First-principles data

reaction Ru(acac)2(CO)2* → Ru(CH3C(O)CHC(CH2)O)(acac)(CO)2* + H* on Ru(10-15), acac: acetylacetonate; RPBE//rev-vdW-DF2 (remark: the barrier may be far too high, as the path may not begin at the reactant's lowest pose); activation barrier from the adsorbed reactant: 1.11 eV
reaction AlCpCl* → Al(Cp)* + Cl* on Al/Ru-terminated RuAl(110); rev-vdW-DF2 (remark: this method missed its lab check; an adsorbate's ring lies on the surface, and has nearly left its metal); activation barrier from the adsorbed reactant: 0.42 eV
elementary step Si$_{3}$H$_{8}$* → SiH$_{3}$SiH$_{2}$* + SiH$_{3}$* on NiSi(111) (Ni/Si termination) precovered with 1.9 Cp per nm², 1.54 nm² cell; optB88-vdW//rev-vdW-DF2 (remark: the same calculation in rev-vdW-DF2 missed its lab check on clean surfaces' barriers); activation barrier from the adsorbed reactant: 0.98 eV; reverse activation barrier from the separately adsorbed products: 2.52 eV; energy of the transition state relative to the gas-phase reactant: 0.19 eV
the reaction Si3H8* → SiH3SiH2SiH2* + H* on Ni-terminated δ-Ni2Si(100) (axes b < a < c) precovered with 13.4 Si per nm², 1.05 nm² cell; optB88-vdW//rev-vdW-DF2 (remark: the same calculation in rev-vdW-DF2 missed its lab check on clean surfaces' barriers; the surface itself rearranges); activation barrier from the adsorbed reactant: 0.71 eV; reverse activation barrier from the separately adsorbed products: 1.93 eV; energy of the transition state relative to the gas-phase reactant: -0.01 eV
IrF$_{2}$* → IrF* + F* on Ir(100); RPBE//rev-vdW-DF2; activation barrier from the adsorbed reactant: 0.15 eV
MoCl$_{3}$–Cl bond-breaking step MoCl$_{4}$* → MoCl$_{3}$* + Cl* on Si-terminated t-MoSi$_{2}$(112) with 6.5 CH$_{3}$ nm⁻² preadsorbed, 1.24 nm² cell; RPBE//rev-vdW-DF2 (remark: the surface itself rearranges; the layer rearranges into a higher form than its reference, and a lower one may exist; the layer has a lower arrangement that the search missed; may include a further rebuilding of the surface; the reactant is unbound in this method, so this means little); activation barrier from the adsorbed reactant: 0.44 eV
the reaction CCHCH2CHCCHCO* → CCHCH2CHCCHC* + O* on Pt(111); RPBE//rev-vdW-DF2; activation barrier from the adsorbed reactant: 3.00 eV
the reaction CHNH2* → NH2* + CH* on Sc/Si-terminated ScSi(010) (axes c < a < b); r2SCAN+rVV10//rev-vdW-DF2 (remark: the same calculation in rev-vdW-DF2 missed its lab check); activation barrier from the adsorbed reactant: 0.58 eV
the reaction MoO2Br2* → MoOBr2* + O* on Mo(321) precovered with 5.4 Si per nm², 1.11 nm² cell; rev-vdW-DF2 (remark: this method missed its lab check on clean surfaces' barriers; it may split as it lands); activation barrier from the adsorbed reactant: 0.35 eV
the reaction Si2Cl6* → SiCl2SiCl3* + Cl* on Si-terminated IrSi(011) (axes b < a < c) precovered with 7.6 Si per nm², 1.57 nm² cell; rev-vdW-DF2 (remark: this method missed its lab check on clean surfaces' barriers); activation barrier from the adsorbed reactant: 0.18 eV; energy of the transition state relative to the gas-phase reactant: -0.40 eV
dissociation of SiBr$_{4}$* into SiBr$_{3}$* and Br* on the Si-terminated Mo$_{3}$Si(110) surface precovered with 11.8 Si atoms/nm², 1.35 nm² cell; rev-vdW-DF2 (remark: this method missed its lab check on clean surfaces' barriers; the saddle is mainly another motion than the bond's breaking); activation barrier from the adsorbed reactant: 0.39 eV; energy of the transition state relative to the gas-phase reactant: -0.20 eV
Co(CO)$_{3}$(NO)* → Co(CO)$_{2}$(NO)* + CO* on Co/Si-terminated CoSi(100) with 13.7 Si/nm² preadsorbed, 1.17 nm² cell; rev-vdW-DF2 (remark: this method missed its lab check on clean surfaces' barriers; an adsorbed state may be short-lived); activation barrier from the adsorbed reactant: 0.57 eV